| crystal | symmetry | theory | remark | Ti2ZrCo3–Ti2ZrRh3 mixing energy (P4/mmm endmembers as reference) [meV/atom] |
|---|---|---|---|---|
| Co1 Rh5 Ti4 Zr2 | I4/mmm, #139 | HSE12 | doubtful: it includes the strain energy of another functional's geometry | -113.9 |